DFT results

Task: estimate the HSE06@PBE result for the (11-20) surface of Ge3Si in R3m (9.9 Å film, hydrogen-capped).
Answer: calculated E_gap 1.59 eV

Q: What does PET-MAD-S 1.6+D3(BJ) (machine-learned potential) give for ordered BiSbSe₁.₅Te₁.₅ in C2/m?
A: The minimum optical phonon frequency ω_min at the Γ point (imaginary modes negative) is 42.90 cm⁻¹.

Task: estimate the WC result for a neutral Si vacancy (V_Si) in low cristobalite (silicon(IV) oxide) (24-atom cell).
Answer: total magnetic moment per cell 4 μB and largest local spin magnetic moment μ_spin 0.913 μB

Q: What does HSE06@PBE give for the (010) surface of AlGa5P6 in Cm (17.5 Å film)?
A: The electron affinity χ is 4.02 eV.

Task: estimate the DFT (r2SCAN) result for FeCoTe₂ in P-4m2.
Answer: DOS near EF (about ±0.2 eV) 0.636 states/eV per atom and mean magnitude of the group velocity on the Fermi surface 3.041 10⁵ m/s

Q: What does PET-OMAD-S (machine-learned potential) give for LiCuPb in P6₃/mmc?
A: The volume per atom is 17.7 A^3/atom.

Q: What does PBE+D3(BJ) give for tetradymite-type Sb₂SeTe₂?
A: The ΔHf is -0.19 eV atom⁻¹.

Q: What does DFT (PBE) give for ordered PbTe₀.₅S₀.₅ in R-3m (remark: doubtful: it includes the strain energy of another functional's geometry)?
A: The ΔHf is -0.45 eV atom⁻¹.

Q: What does r²SCAN+rVV10 give for Co₃Ag in Pm-3m (remark: doubtful: it includes the strain energy of another functional's geometry)?
A: The ΔHf is 0.31 eV atom⁻¹.

Q: What does DFT (PBEsol) give for ordered Zr₀.₅Ti₀.₅SiN₂O in P1?
A: The vt (polycrystal) is 3.854 km s⁻¹ and the θD from the mean sound velocity is 528.0 K.

Task: estimate the PBEsol+D3(BJ) result for a (11-20)-oriented surface of zinc silicon nitride in P3m1 (7.6 Å film) (remark: doubtful: it includes the strain energy of another functional's geometry).
Answer: surface energy per unit area 1.77 J m-2

Q: What does DFT (r2SCAN) give for a neutral C-on-Sn antisite (C_Sn) in Nb₂CSn MAX phase (32-atom cell, from the pure elements) (remark: doubtful: it includes the strain energy of another functional's geometry)?
A: The formation energy E_f is 2.30 eV.